Calculated properties

Q: What does DFT (r2SCAN) give for Hg3Zn3SeTe5 (space group P3m1) (+0.5% biaxial strain in the (0001) plane)?
A: The lattice parameter a is 4.442 Å, the c-axis length is 21.89 Å, the density is 6.724 g/cm^3, the mean NN distance is 2.682 Å, the minimum first-shell distance around Hg is 2.668 Å and the longest Hg–neighbour distance in the first coordination sphere is 2.813 Å.

Task: estimate the revPBE result for TiSnTe4 (space group Imma).
Answer: DOS within ~0.4 eV of E_F 0.578 states/eV per atom

Q: What does DFT-PBE give for Ag₂In₂SeTe₃ (space group No. 5) (biaxially strained by +2.4% in the (001) plane, cell otherwise fixed) (remark: doubtful: so small a gap may close between the k-points)?
A: The calculated band gap E_g is 0.02 eV.

Task: estimate the PET-OMat-S (machine-learned potential) result for PdNiGeSi (space group No. 31).
Answer: B_0 135 GPa